transition-state theory on optB88-vdW//r2SCAN+rVV10 run on clean copper (111) surface, reaction HfCl4 → HfCl3* + Cl* at a full inhibitor layer of 2,2,6,6-tetramethyl-3,5-heptanedione (enol) (bound by Hthd → C11H19O2* + ½ H2; 1.3 per nm²), less one molecule per cell,, 1.48 nm² supercell, gas pressure 10 Pa (remark: not checked against measurements; with estimated vibrations) finished: activation energy for reaction out of the adsorbed state from the Arrhenius equation at 250 °C = 0.20 eV, base-10 logarithm of the unimolecular rate constant from the adsorbed state in s⁻¹ at 250 °C = 11.2, lg(k_rev/s⁻¹), T = 250 °C = 11.4, log10 of the forward turnover frequency in s⁻¹ at 250 °C, neglecting the reverse reaction = 4.1
transition-state theory on HSE06-D3(BJ)//r2SCAN+rVV10 run on amorphous WO3 with 4.1 OH per nm² (a model of tungsten's native oxide), reaction O-H* + Ru(acac)2(CO)2 → O-Ru(acac)(CO)2* + Hacac (Ru(acac)2(CO)2 = bis(acetylacetonato)dicarbonylruthenium), 1.46 nm² cell, gas at 10 Pa (remark: r2SCAN+rVV10 missed its lab check on sticking probabilities; a higher saddle may lie on the way; one patch of a glass that a learned potential made; the saddle covers only part of the step) finished: activation energy for reaction out of the adsorbed state from the Arrhenius equation at 250 °C = 0.57 eV, base-10 logarithm of the unimolecular rate constant from the adsorbed state in s⁻¹ at 250 °C = 7.9, lg(k_rev/s⁻¹), T = 250 °C = 8.9, log10 of the reaction probability per surface collision at 250 °C = -1.3
transition-state theory on optB88-vdW//r2SCAN+rVV10 run on bare W(110), reaction NMe3 → C3H8N* + H* (by C-H scission; NMe3 = trimethylamine), 1.13 nm² cell, gas at 10 Pa (remark: r2SCAN+rVV10 missed its lab check on sticking probabilities) finished: activation energy for reaction out of the adsorbed state from the Arrhenius equation at 250 °C = 0.52 eV, base-10 logarithm of the unimolecular rate constant from the adsorbed state in s⁻¹ at 250 °C = 7.5, lg(k_rev/s⁻¹), T = 250 °C = 0.3, log10 of the reaction probability per surface collision at 250 °C = 0.0
transition-state theory on r2SCAN+rVV10 run on a-Ta2O5 (4.7 OH/nm²), reaction [C4H9O3P]H* + Ru(EtCp)2 → [C4H9O3P]Ru(EtCp)* + EtCpH (Ru(EtCp)2 = bis(ethylcyclopentadienyl)ruthenium) at a full inhibitor layer of butylphosphonic acid (bound by BuPO3H2 + OH* → PC4H10O3* + H2O; 4.7 per nm²), 1.27 nm² supercell, gas pressure 10 Pa (remark: not checked against measurements; from a constrained structure, not a true saddle; one patch of a glass that a learned potential made; the slab has a lower form; with estimated vibrations) finished: activation energy for reaction out of the adsorbed state from the Arrhenius equation at 250 °C = 6.01 eV, log10 of the frequency factor for reaction of the adsorbed molecule in s⁻¹ at 250 °C = 12.0, base-10 logarithm of the unimolecular rate constant from the adsorbed state in s⁻¹ at 250 °C = -45.8, log10 of the reaction probability per surface collision at 250 °C = -58.1
transition-state theory on optB88-vdW//r2SCAN+rVV10 run on amorphous Al2O3 with 7.2 OH per nm², reaction O-H* + hexyne → O-(hexyne·H)* (hexyne = 3-hexyne), 1.11 nm² cell, gas at 10 Pa (remark: r2SCAN+rVV10 missed its lab check on sticking probabilities; a lower path may exist; includes a surface proton's move; one patch of a glass that a learned potential made; the slab has a lower form) finished: activation energy for reaction out of the adsorbed state from the Arrhenius equation at 250 °C = 1.54 eV, base-10 logarithm of the unimolecular rate constant from the adsorbed state in s⁻¹ at 250 °C = -3.7, lg(k_rev/s⁻¹), T = 250 °C = 0.4, log10 of the forward turnover frequency in s⁻¹ at 250 °C, neglecting the reverse reaction = -8.7
transition-state theory on ωB97M-V//r2SCAN+rVV10 run on amorphous SiO2 with a methylated surface, used as a model of SiOCH, having 2.8 Si-CH3 and 1.4 OH per square nanometer, reaction O-H* + RuCpEt(CO)2 → O-RuEt(CO)2* + CpH (RuCpEt(CO)2 = dicarbonyl(cyclopentadienyl)(ethyl)ruthenium) at a full inhibitor layer of acetic acid (bound by AcOH + OH* → C2H3O2* + H2O; 0.7 per nm²), 1.45 nm² supercell, gas pressure 10 Pa (remark: not checked against measurements; one patch of a glass that a learned potential made; the slab may have a lower form; with estimated vibrations) finished: activation energy for reaction out of the adsorbed state from the Arrhenius equation at 250 °C = 1.99 eV, base-10 logarithm of the unimolecular rate constant from the adsorbed state in s⁻¹ at 250 °C = -6.8, lg(k_rev/s⁻¹), T = 250 °C = 9.2, Arrhenius activation energy of the gaseous product's desorption step, 250 °C = 1.02 eV, log10 of the desorption rate constant of the gaseous product in s⁻¹ at 250 °C = 7.7, log10 of the reaction probability per surface collision at 250 °C = -21.3
transition-state theory on HSE06-D3(BJ)//r2SCAN+rVV10 run on AlN(0001) with 0.75 ML NH2 + 0.25 ML NH3 on the surface Al atoms, reaction N-H* + Hf(NO3)4 → N-Hf(NO3)3* + HNO3, 1.00 nm² supercell, gas pressure 10 Pa (remark: r2SCAN+rVV10 missed its lab check on sticking probabilities; a higher saddle may lie on the way; an upper limit; the adsorbed molecule has a nearly broken bond; the polar slab has an unscreened field) finished: activation energy for reaction out of the adsorbed state from the Arrhenius equation at 250 °C = 2.00 eV, base-10 logarithm of the unimolecular rate constant from the adsorbed state in s⁻¹ at 250 °C = -5.7
transition-state theory on rev-vdW-DF2//r2SCAN+rVV10 run on a-HfO2 (6.7 OH/nm²), reaction O-H* + HfCp(NMe2)3 → O-Hf(C5H5)(NMe2)2* + HNMe2 (HfCp(NMe2)3 = (cyclopentadienyl)tris(dimethylamido)hafnium) at a full inhibitor layer of acetic acid (bound by AcOH + OH* → C2H3O2* + H2O; 6.7 per nm²), less one molecule per cell,, 1.19 nm² supercell, gas pressure 10 Pa (remark: not checked against measurements; a surface atom is drawn up, over an unknown barrier; from a constrained structure, not a true saddle; one patch of a glass that a learned potential made; the top may be a constrained point on the way into the layer; with estimated vibrations) finished: activation energy for reaction out of the adsorbed state from the Arrhenius equation at 250 °C = 2.50 eV, base-10 logarithm of the unimolecular rate constant from the adsorbed state in s⁻¹ at 250 °C = -16.0, log10 of the reaction probability per surface collision at 250 °C = -29.5
transition-state theory on r2SCAN+rVV10 run on wurtzite CoO(0001) with 5.7 bridging OH per nm² (a model of native cobalt oxide), reaction MoF6 → MoF5* + F*, 1.40 nm² supercell, gas pressure 10 Pa (remark: this method missed its lab check on sticking probabilities; a higher saddle may lie on the way; a lower path may exist; includes a rearrangement of the surface; other bonds change too; the saddle may be that of another motion) finished: activation energy for reaction out of the adsorbed state from the Arrhenius equation at 250 °C = 0.45 eV, log10 of the frequency factor for reaction of the adsorbed molecule in s⁻¹ at 250 °C = 13.1, base-10 logarithm of the unimolecular rate constant from the adsorbed state in s⁻¹ at 250 °C = 8.7
transition-state theory on rev-vdW-DF2//r2SCAN+rVV10 run on bare Mo(110), reaction Zr(NMe2)4 → C8H23N4Zr* + H* (by C-H scission; Zr(NMe2)4 = tetrakis(dimethylamido)zirconium), 1.12 nm² cell, gas at 10 Pa (remark: this method missed its lab check on sticking probabilities; crowded by its periodic images; with estimated vibrations) finished: activation energy for reaction out of the adsorbed state from the Arrhenius equation at 250 °C = 0.30 eV, base-10 logarithm of the unimolecular rate constant from the adsorbed state in s⁻¹ at 250 °C = 10.3, lg(k_rev/s⁻¹), T = 250 °C = 1.3, log10 of the reaction probability per surface collision at 250 °C = 0.0
transition-state theory on rev-vdW-DF2//r2SCAN+rVV10 run on bare Ru(0001), reaction Hf(NMe2)4 → C8H23HfN4* + H* (by C-H scission; Hf(NMe2)4 = tetrakis(dimethylamido)hafnium) at a full inhibitor layer of 2,2,6,6-tetramethyl-3,5-heptanedione (enol) (bound by Hthd → C11H19O2* + ½ H2; 1.9 per nm²), less one molecule per cell,, 1.57 nm² cell, gas at 10 Pa (remark: not checked against measurements; with estimated vibrations) finished: activation energy for reaction out of the adsorbed state from the Arrhenius equation at 250 °C = 0.35 eV, base-10 logarithm of the unimolecular rate constant from the adsorbed state in s⁻¹ at 250 °C = 9.7, lg(k_rev/s⁻¹), T = 250 °C = 9.2, log10 of the reaction probability per surface collision at 250 °C = -4.2
transition-state theory on r2SCAN+rVV10 run on bare TiN(100) slab, reaction C6H6N* + H2O → aniline + OH* at a full inhibitor layer of aniline (bound by aniline → C6H6N* + ½ H2; 4.5 per nm²), 1.78 nm² supercell, gas pressure 10 Pa (remark: this method missed its lab check on layers' densities and losses) finished: activation energy for reaction out of the adsorbed state from the Arrhenius equation at 250 °C = 0.07 eV, log10 of the frequency factor for reaction of the adsorbed molecule in s⁻¹ at 250 °C = 12.8, base-10 logarithm of the unimolecular rate constant from the adsorbed state in s⁻¹ at 250 °C = 12.0, lg(k_rev/s⁻¹), T = 250 °C = 10.7, Arrhenius activation energy of the gaseous product's desorption step, 250 °C = 1.62 eV, log10 of the pre-exponential of the product desorption step in s⁻¹ at 250 °C = 18.6